Calculated properties

Nb6Zn7 in R-3m, r2SCAN structure
functional: r²SCAN+SOC + Boltzmann transport with a constant relaxation time
remark: the same calculation in r2SCAN missed its lab check on Hall coefficients for a constant mean free path
ordinary low-field Hall coefficient R<sub>H</sub> for B ∥ a at 295 K (negative for electrons): 5.67 ×10⁻¹⁰ m³/C
ordinary weak-field Hall coefficient at 295 K with the field along the c axis (negative for electron-like carriers): -30.9 ×10⁻¹⁰ m³/C
direction-averaged ordinary low-field Hall coefficient R<sub>H</sub> at 295 K (negative for electrons): -6.52 ×10⁻¹⁰ m³/C

BaSi in Cmcm, r2SCAN structure, axes c < a < b
functional: HSE06 + Boltzmann transport with a constant mean free path
remark: the same calculation in r2SCAN missed its lab check; the mean Hall coefficient's sign depends on the scattering that is assumed; so anisotropic that a polycrystal's value can lie far from the mean
ordinary low-field Hall coefficient R<sub>H</sub> for B ∥ a at 295 K (negative for electrons): -44.3 ×10⁻¹⁰ m³/C
weak-field ordinary Hall coefficient at 295 K with the magnetic field along the b axis: 67.3 ×10⁻¹⁰ m³/C
ordinary weak-field Hall coefficient at 295 K with the field along the c axis (negative for electron-like carriers): -58.1 ×10⁻¹⁰ m³/C
direction-averaged ordinary low-field Hall coefficient R<sub>H</sub> at 295 K (negative for electrons): -11.7 ×10⁻¹⁰ m³/C

Li<sub>2</sub>In in Cmcm, No. 63, after r2SCAN structural relaxation, unit cell with c < a < b
functional: LAK + Boltzmann transport with a constant mean free path
remark: the same calculation in r2SCAN missed its lab check
ordinary low-field Hall coefficient R<sub>H</sub> for B ∥ a at 295 K (negative for electrons): 3.62 ×10⁻¹⁰ m³/C
weak-field ordinary Hall coefficient at 295 K with the magnetic field along the b axis: 2.27 ×10⁻¹⁰ m³/C
ordinary weak-field Hall coefficient at 295 K with the field along the c axis (negative for electron-like carriers): 1.61 ×10⁻¹⁰ m³/C
direction-averaged ordinary low-field Hall coefficient R<sub>H</sub> at 295 K (negative for electrons): 2.50 ×10⁻¹⁰ m³/C

Pt<sub>5</sub>SnP in P4/mmm, No. 123, cell and coordinates from the r²SCAN meta-GGA
functional: r²SCAN+SOC + Boltzmann transport with a constant mean free path
remark: the same calculation in r2SCAN missed its lab check; the lattice has imaginary phonons at 295 K in one or more functionals; a component's sign depends on the scattering that is assumed
ordinary low-field Hall coefficient R<sub>H</sub> for B ∥ a at 295 K (negative for electrons): -1.37 ×10⁻¹⁰ m³/C
ordinary weak-field Hall coefficient at 295 K with the field along the c axis (negative for electron-like carriers): -3.40 ×10⁻¹⁰ m³/C
direction-averaged ordinary low-field Hall coefficient R<sub>H</sub> at 295 K (negative for electrons): -2.05 ×10⁻¹⁰ m³/C

Au2Ga in Cmc21, r2SCAN structure, axes a < c < b
functional: r²SCAN + Boltzmann transport with a constant mean free path
remark: this method missed its lab check; the bands' parts of the mean Hall coefficient nearly cancel, so unequal scattering could change even its sign
ordinary low-field Hall coefficient R<sub>H</sub> for B ∥ a at 295 K (negative for electrons): -2.58 ×10⁻¹⁰ m³/C
weak-field ordinary Hall coefficient at 295 K with the magnetic field along the b axis: 5.19 ×10⁻¹⁰ m³/C
ordinary weak-field Hall coefficient at 295 K with the field along the c axis (negative for electron-like carriers): 8.36 ×10⁻¹⁰ m³/C
direction-averaged ordinary low-field Hall coefficient R<sub>H</sub> at 295 K (negative for electrons): 3.66 ×10⁻¹⁰ m³/C

LiYGa<sub>4</sub> in P-6m2, No. 187, cell and coordinates from the r²SCAN meta-GGA
functional: PBEsol + Boltzmann transport with a constant mean free path
remark: the same calculation in r2SCAN missed its lab check; the mean Hall coefficient's sign depends on the scattering that is assumed
ordinary low-field Hall coefficient R<sub>H</sub> for B ∥ a at 295 K (negative for electrons): -27.9 ×10⁻¹⁰ m³/C
ordinary weak-field Hall coefficient at 295 K with the field along the c axis (negative for electron-like carriers): 6.36 ×10⁻¹⁰ m³/C
direction-averaged ordinary low-field Hall coefficient R<sub>H</sub> at 295 K (negative for electrons): -16.5 ×10⁻¹⁰ m³/C

AuBe in P213, r2SCAN structure
functional: PBEsol + Boltzmann transport with a constant mean free path
remark: the same calculation in r2SCAN missed its lab check; the mean Hall coefficient's sign depends on the scattering that is assumed
weak-field ordinary Hall coefficient at 295 K: 4.90 ×10⁻¹⁰ m³/C

YZnGa in P6<sub>3</sub>/mmc, No. 194, cell and coordinates from the r²SCAN meta-GGA
functional: HSE06 + Boltzmann transport with a constant mean free path
remark: the same calculation in r2SCAN missed its lab check; a component's sign depends on the scattering that is assumed
ordinary low-field Hall coefficient R<sub>H</sub> for B ∥ a at 295 K (negative for electrons): 1.13 ×10⁻¹⁰ m³/C
ordinary weak-field Hall coefficient at 295 K with the field along the c axis (negative for electron-like carriers): -0.965 ×10⁻¹⁰ m³/C
direction-averaged ordinary low-field Hall coefficient R<sub>H</sub> at 295 K (negative for electrons): 0.433 ×10⁻¹⁰ m³/C

MgNi<sub>6</sub>Si<sub>6</sub> in P6/mmm, No. 191, cell and coordinates from the r²SCAN meta-GGA
functional: r²SCAN + Boltzmann transport with a constant relaxation time
remark: this method missed its lab check on Hall coefficients for a constant mean free path; a component's sign depends on the scattering that is assumed; so anisotropic that a polycrystal's value can lie far from the mean
ordinary low-field Hall coefficient R<sub>H</sub> for B ∥ a at 295 K (negative for electrons): -1.49 ×10⁻¹⁰ m³/C
ordinary weak-field Hall coefficient at 295 K with the field along the c axis (negative for electron-like carriers): 1.81 ×10⁻¹⁰ m³/C
direction-averaged ordinary low-field Hall coefficient R<sub>H</sub> at 295 K (negative for electrons): -0.389 ×10⁻¹⁰ m³/C

LiGe in I41/a, r2SCAN structure
functional: LAK + Boltzmann transport with a constant relaxation time
remark: the same calculation in r2SCAN missed its lab check on Hall coefficients for a constant mean free path; its Fermi surface is small, so slight doping could change this greatly; a component's sign depends on the scattering that is assumed
ordinary low-field Hall coefficient R<sub>H</sub> for B ∥ a at 295 K (negative for electrons): -158 ×10⁻¹⁰ m³/C
ordinary weak-field Hall coefficient at 295 K with the field along the c axis (negative for electron-like carriers): 71.2 ×10⁻¹⁰ m³/C
direction-averaged ordinary low-field Hall coefficient R<sub>H</sub> at 295 K (negative for electrons): -81.9 ×10⁻¹⁰ m³/C

AlB2-type TaB<sub>2</sub>, cell and coordinates from the r²SCAN meta-GGA
functional: r²SCAN+SOC + Boltzmann transport with a constant relaxation time
remark: the same calculation in r2SCAN missed its lab check on Hall coefficients for a constant mean free path
ordinary low-field Hall coefficient R<sub>H</sub> for B ∥ a at 295 K (negative for electrons): -1.18 ×10⁻¹⁰ m³/C
ordinary weak-field Hall coefficient at 295 K with the field along the c axis (negative for electron-like carriers): -1.01 ×10⁻¹⁰ m³/C
direction-averaged ordinary low-field Hall coefficient R<sub>H</sub> at 295 K (negative for electrons): -1.13 ×10⁻¹⁰ m³/C

Ba<sub>2</sub>Bi<sub>3</sub> in Immm, No. 71, r2SCAN-relaxed structure, a < b < c
functional: r²SCAN+SOC + Boltzmann transport with a constant relaxation time
remark: the same calculation in r2SCAN missed its lab check on Hall coefficients for a constant mean free path; without dispersion, so weakly bound layers or chains may lie too far apart; a component's sign depends on the scattering that is assumed; so anisotropic that a polycrystal's value can lie far from the mean
ordinary low-field Hall coefficient R<sub>H</sub> for B ∥ a at 295 K (negative for electrons): -5.87 ×10⁻¹⁰ m³/C
weak-field ordinary Hall coefficient at 295 K with the magnetic field along the b axis: 0.854 ×10⁻¹⁰ m³/C
ordinary weak-field Hall coefficient at 295 K with the field along the c axis (negative for electron-like carriers): 8.26 ×10⁻¹⁰ m³/C
direction-averaged ordinary low-field Hall coefficient R<sub>H</sub> at 295 K (negative for electrons): 1.08 ×10⁻¹⁰ m³/C

SrAlGe in P-6m2, No. 187, cell and coordinates from the r²SCAN meta-GGA
functional: LAK + Boltzmann transport with a constant relaxation time
remark: the same calculation in r2SCAN missed its lab check on Hall coefficients for a constant mean free path; the lattice has imaginary phonons at 295 K in one or more functionals; the mean Hall coefficient's sign depends on the scattering that is assumed
ordinary low-field Hall coefficient R<sub>H</sub> for B ∥ a at 295 K (negative for electrons): 0.705 ×10⁻¹⁰ m³/C
ordinary weak-field Hall coefficient at 295 K with the field along the c axis (negative for electron-like carriers): -0.163 ×10⁻¹⁰ m³/C
direction-averaged ordinary low-field Hall coefficient R<sub>H</sub> at 295 K (negative for electrons): 0.416 ×10⁻¹⁰ m³/C

LiRuGa<sub>2</sub> in Fm-3m, No. 225
functional: PBEsol + Boltzmann transport with electron-phonon scattering
remark: the same calculation in r2SCAN missed its lab check on Hall coefficients for a constant mean free path
weak-field ordinary Hall coefficient at 295 K: 0.367 ×10⁻¹⁰ m³/C
phonon-limited Hall mobility μ<sub>H</sub> at 295 K: 2.0 cm²/(V s)

Ag3BO3 in R32, r2SCAN structure
functional: r²SCAN+SOC + Boltzmann transport with a constant relaxation time
remark: the same calculation in r2SCAN missed its lab check on Hall coefficients for a constant mean free path; the lattice has imaginary phonons at 295 K in one or more functionals; a component's sign depends on the scattering that is assumed
ordinary low-field Hall coefficient R<sub>H</sub> for B ∥ a at 295 K (negative for electrons): -114 ×10⁻¹⁰ m³/C
ordinary weak-field Hall coefficient at 295 K with the field along the c axis (negative for electron-like carriers): -149 ×10⁻¹⁰ m³/C
direction-averaged ordinary low-field Hall coefficient R<sub>H</sub> at 295 K (negative for electrons): -126 ×10⁻¹⁰ m³/C

MoP<sub>4</sub> in C2/c, No. 15, r²SCAN geometry, a < c < b setting
functional: r²SCAN+SOC + Boltzmann transport with a constant relaxation time
remark: the same calculation in r2SCAN missed its lab check on Hall coefficients for a constant mean free path; its Fermi surface is small, so slight doping could change this greatly; a component's sign depends on the scattering that is assumed
direction-averaged ordinary low-field Hall coefficient R<sub>H</sub> at 295 K (negative for electrons): -12.0 ×10⁻¹⁰ m³/C